According to HSE06, Hf2PdN [No. 166] has a N(E) within ~0.2 eV of E_F of 0.428 states/eV per atom and an average v_F of 5.087 10⁵ m/s.